Computed values

We ran r2SCAN+rVV10 on ZrS<sub>2</sub> [R-3m, rhombohedral] (T = 300 K) and found that its median phonon group velocity (heat-carrying modes, minimum-κ direction) is 1.9 km s⁻¹ and its τ<sub>median</sub> of heat carriers along the axis of smallest κ is 42 ps.
When Mn<sub>3</sub>PtS<sub>8</sub> [R-3m, rhombohedral] (T = 300 K) is calculated with r2SCAN+rVV10, the median phonon group velocity (heat-carrying modes, minimum-κ direction) is 1.6 km s⁻¹ and the τ<sub>median</sub> of heat carriers along the axis of smallest κ is 61 ps.
When GdBi<sub>2</sub>O<sub>4</sub>Cl [P4/mmm, tetragonal] (T = 600 K) is calculated with DFT-r2SCAN, the median phonon group velocity (heat-carrying modes, minimum-κ direction) is 0.91 km s⁻¹ and the τ<sub>median</sub> of heat carriers along the axis of smallest κ is 11 ps.
When BiGa<sub>2</sub>AlSe<sub>6</sub> [C2/c, monoclinic] (T = 300 K) is calculated with r2SCAN+rVV10, the median phonon group velocity (heat-carrying modes, minimum-κ direction) is 1.2 km s⁻¹ and the τ<sub>median</sub> of heat carriers along the axis of smallest κ is 38 ps.
We ran r2SCAN+rVV10 on Ba₂GaSnP [P2₁/m] (at T = 300 K) and found that its median group speed of heat-carrying modes in the direction of best heat conduction is 1.3 km s⁻¹ and its median lifetime of heat-carrying phonons along the direction of highest thermal conductivity is 14 ps.
We ran r2SCAN+U on InGaVF<sub>6</sub> [P312, trigonal] (T = 300 K) and found that its median group speed of heat-carrying modes in the direction of best heat conduction is 1.3 km s⁻¹ and its median lifetime of heat-carrying phonons along the direction of highest thermal conductivity is 1.2 ps.
When orthorhombic GeS2 [Fdd2] (at 600 K) is calculated with r2SCAN+rVV10, the median phonon group velocity (heat-carrying modes, minimum-κ direction) is 1.3 km s⁻¹ and the τ<sub>median</sub> of heat carriers along the axis of smallest κ is 5.0 ps.
We ran r2SCAN+rVV10 on Sb<sub>2</sub>Te<sub>3</sub> [P-3m1, trigonal] (T = 300 K) and found that its median phonon group velocity (heat-carrying modes, minimum-κ direction) is 1.0 km s⁻¹ and its τ<sub>median</sub> of heat carriers along the axis of smallest κ is 49 ps.
When SrSi<sub>2</sub>O<sub>5</sub> [Cmce, orthorhombic] (T = 600 K) is calculated with DFT-r2SCAN, the median group speed of heat-carrying modes in the direction of best heat conduction is 2.9 km s⁻¹ and the median lifetime of heat-carrying phonons along the direction of highest thermal conductivity is 1.1 ps.
When stillwellite-type BaBPO<sub>5</sub> (T = 600 K) is calculated with DFT-r2SCAN, the median phonon group velocity (heat-carrying modes, minimum-κ direction) is 2.0 km s⁻¹ and the τ<sub>median</sub> of heat carriers along the axis of smallest κ is 4.0 ps.
We ran r2SCAN+rVV10 on InSbTe<sub>3</sub> [P2<sub>1</sub>/m, monoclinic] (T = 300 K) and found that its median phonon group velocity (heat-carrying modes, minimum-κ direction) is 1.0 km s⁻¹ and its τ<sub>median</sub> of heat carriers along the axis of smallest κ is 48 ps.
We ran DFT-r2SCAN on triclinic CuWO4 [P-1] (at 600 K) and found that its median phonon group velocity (heat-carrying modes, minimum-κ direction) is 1.2 km s⁻¹ and its τ<sub>median</sub> of heat carriers along the axis of smallest κ is 5.0 ps.
We ran r2SCAN+U on MnB<sub>2</sub>O<sub>4</sub> [C2/c, monoclinic] (T = 600 K) and found that its median group speed of heat-carrying modes in the direction of best heat conduction is 3.2 km s⁻¹ and its median lifetime of heat-carrying phonons along the direction of highest thermal conductivity is 0.94 ps.
When Ta<sub>2</sub>O<sub>5</sub> [Cmcm, orthorhombic] (T = 300 K) is calculated with DFT-r2SCAN, the median phonon group velocity (heat-carrying modes, minimum-κ direction) is 1.8 km s⁻¹ and the τ<sub>median</sub> of heat carriers along the axis of smallest κ is 14 ps.
We ran r2SCAN+U on NiMn4O8 [C2/m] (at 300 K) and found that its median phonon group velocity (heat-carrying modes, minimum-κ direction) is 2.4 km s⁻¹ and its τ<sub>median</sub> of heat carriers along the axis of smallest κ is 18 ps.
When WMoTe<sub>4</sub> [P-6m2, hexagonal] (T = 300 K) is calculated with r2SCAN+rVV10, the median group speed of heat-carrying modes in the direction of best heat conduction is 1.8 km s⁻¹ and the median lifetime of heat-carrying phonons along the direction of highest thermal conductivity is 42 ps.